* Mn2Fe3Pt4Ni3 intermetallic (Amm2), +3% axial strain along [001] at fixed cross-section: DFT (PBE) density of states within about 0.4 eV of the Fermi level 1.001 states/eV per atom, spin polarisation near the Fermi level -37.32 %, largest spin moment on one atom 3.446 μB, energy relative to the unstrained cell 10.12 meV/atom, uniaxial stress, positive in tension 7.724 GPa
* cobalt gold oxide (Co3Au3O8) (R32): DFT (PBE) density of states within about 0.4 eV of the Fermi level 0.757 states/eV per atom, spin polarisation near the Fermi level -69.39 %, largest spin moment on one atom 1.296 μB